Calculated properties

vdW-DF-C09 gives Pt3ZrMg2 in P-3m1, #164 a mean density of states in a window of roughly ±0.4 eV centred on EF of 0.490 states/eV per atom.
DFT-HSE06 gives Sc2SbSe(100) surface in Pnma, #62 (t_film = 16.9 Å) a calculated VBM–CBM gap of 0.00 eV.
DFT-PBEsol gives Y4Pd2Ag in R-3m a c33 of 97.85 GPa, a c44 of 32.37 GPa, a ν_VRH of 0.366, a polycrystalline longitudinal sound velocity of 3.919 km s⁻¹, a vt (polycrystal) of 1.803 km s⁻¹ and a Debye temperature ΘD from the average sound velocity of 210.2 K.
SOGGA gives a chromium atom occupying a nickel lattice site in PtNiLa2O6 in C2/m, #12 (1/4 substitution) (remark: not the ground state; doubtful: differences from other cells or methods may come from unequal k-meshes, smearings or other settings) a maximum site-projected spin moment of 2.593 μB.
DFT-PBEsol predicts that Al3Ni5 in Cmmm, #65 has a mean density of states in a window of roughly ±0.4 eV centred on EF of 0.457 states/eV per atom.
HISS gives Pd2Pt3Ba8(110) surface in C2/m, #12 (t_film = 7.6 Å) a calculated VBM–CBM gap of 0.00 eV.
DFT-PBEsol gives a thin film exposing the (110) face of IrYb (approximately 12 Å thick, with Co on the outermost Ir sites) (remark: 4f moments left out) a maximum site-projected spin moment of 1.394 μB.
DFT-r2SCAN predicts that ZnCd3S3Te(11-20) surface in P3m1, #156 (t_film = 10.3 Å) has an IP of 5.59 eV.
r²SCAN+rVV10 gives a germanium atom occupying a nitrogen lattice site in w-aluminum nitride (1/24 substitution) a calculated maximum gap around the Fermi energy of 2.583 eV and a calculated energy separation between the highest filled and lowest empty states of 0.000 eV. Experimentally, undoped AlN (2H, P63mc) has a band gap of 6.2 eV (300 K).
TM predicts that a bismuth atom occupying a vanadium lattice site in a sheet of V2TiSe6 (1/6 substitution) (remark: doubtful) has a work function φ of 5.20 eV.
DFT-PBEsol predicts that a phosphorus atom occupying a carbon lattice site (site 4 of 6) in Sn3Si5C6Ge2 in P1, #1 (1/12 substitution) has an average nearest-neighbor distance at the 4-coordinate dopant site of 2.402 angstrom.
DFT-PBEsol predicts that Mg3Ni2PdGa3 in P-6 has a mean density of states in a window of roughly ±0.4 eV centred on EF of 0.446 states/eV per atom and a mixing enthalpy with respect to P-62m MgPdGa and P-62m MgNiGa of -9.162 meV/atom.